Computed values

LDA run on monoclinic Pb3GeO4 [Cm], under 3 GPa (remark: doubtful) finished: directionally averaged hole effective mass (harmonic mean) = 0.600 m0
PBE+D2 run on Al4P3As [Amm2] finished: directionally averaged hole effective mass (harmonic mean) = 0.303 m0
LDA run on monoclinic Nb2YLaO8 [C2] finished: directionally averaged hole effective mass (harmonic mean) = 1.819 m0
PBEsol+U run on tetragonal TiHfPb2O6 [P4/mmm] finished: directionally averaged hole effective mass (harmonic mean) = 0.429 m0